Simulation summary

gaseous tris(tert-butoxo)bismuth (Bi(OtBu)3), Bi atom (bonded to 3 O), isolated molecule by HSE06 ΔSCF on r2SCAN+rVV10 geometries (remark: its lab check passed, but lacked some of these elements) -> core-level Bi 4f7/2 binding-energy shift (relative to Bi bonded to 3 C in gaseous BiMe3) 1.32 eV